DFT results

bcc Nb, manganese-vacancy complex (Mn_Nb–Va_Nb), ground-state configuration along the migration path | RPBE (remark: the same calculation in PBEsol missed its lab check) | lowest principal value of the force dipole tensor (positive when it dilates the crystal): -16.3 eV | intermediate principal elastic dipole component (sign convention: positive = expansive): -16.3 eV | P1 (elastic dipole principal values ordered P1 ≥ P2 ≥ P3, positive for dilatation of the crystal): -15.4 eV
Al vacancy on Al/Cu-terminated D513 Cu2Al3(10-10), unreconstructed surface, lowest-energy termination | RPBE + transition-state theory with r2SCAN vibrations (remark: the same calculation in r2SCAN missed its lab check on pure metals' adatoms; its lowest form is Cu vacancy plus Cu on Al's site; a lower form of the defect may exist; this ideal face wouldn't be stable in equilibrium) | log10 of the defect diffusion coefficient along [010] in cm²/s at 300 °C: -10.7 | log10 of the mass-transfer surface diffusivity δs·Ds in cm^3/s along [010] at 100 °C, stoichiometric composition: -27.8 | log10 of the mass-transfer surface diffusivity δs·Ds in cm^3/s along [010] at 300 °C, stoichiometric composition: -21.4 | log10 of the mass-transfer surface diffusivity δs·Ds in cm^3/s along [010] at 400 °C, stoichiometric composition: -19.7
rhombohedral zinc indium gallium oxide ZnInGaO4 (#160), interstitial potassium (K_i) | DD-RSH-CAM (remark: a lower state may be missing; this method missed its lab check) | highest stable charge q: 1 e | lowest stable charge state q: 0.00 e
monoclinic β-Ga2O3 (C2/m) with 2.5% of the Ga atoms replaced by Ce (9.5×10²⁰ cm⁻³), periodic array of neutral dopants, site beside 6 O, at the undoped r2SCAN lattice | r2SCAN (remark: the same calculation in HSE06 missed its lab check; dopant states pin the Fermi level, so the carrier count is an estimate) | change in optical m* on switching on spin-orbit coupling for the pristine host in the rigid-band approximation (RBA) at the same n-type carrier density: 0.0 %
(La, Al) co-substituted perovskite SrTiO3 (1 La on Sr sites and 1 Al on Ti sites per 4 formula units), lowest arrangement found, (110) film at -2% biaxial strain, space group Pm, pseudocubic axes a ≤ b, single domain at 0 K and fixed strain | LDA (remark: the same calculation in r2SCAN+rVV10 missed its lab check; for one orientation of the dopants; the cell is polar, so this may be a frozen ferroelectric's response; omits the quantum motion that keeps real SrTiO3 non-polar) | out-of-plane differential permittivity averaged over fields from −1 to +1 MV/cm: 59.7 | out-of-plane induced polarization at 1 MV/cm (stiffer sense): 5.19 μC/cm2 | energy density ∫E dP on charging to 1 MV/cm in the stiffer of the two out-of-plane directions: 2.54 J/cm³
gas-phase ligand exchange MoHCp(CO)3 + AlH3 → MoH2(CO)3 + AlH2Cp | PBE0-D3(BJ)//ωB97X-D3(BJ) (remark: not checked against measurements; a species has a lower, rearranged form) | 298 K reaction enthalpy: 233.9 kJ/mol
bare TiN(100) surface, C atom (bonded to H and 2 C, and to Ti of the surface; C-C 1.36 to 1.48 Å, C-surface Ti 2.74 Å; one of 2 alike) of intact adsorbed pyridine, 0.86 nm⁻² coverage | RPBE ΔSCF on r2SCAN+rVV10 geometries (remark: not checked against measurements) | core-level C 1s binding-energy shift (relative to C bonded to H and 2 C in gaseous pyridine, 1.39 and 1.39 Å from its heavy neighbours, after adding the adsorbate-free surface's work function): -3.61 eV
the gas-phase dissociative electron attachment e⁻ + VO2Br → VO2 + Br⁻ | B2GP-PLYP-D3(BJ)//ωB97X-D3(BJ) (remark: not checked against measurements) | reaction threshold energy from thermochemistry at 0 K: 1.01 eV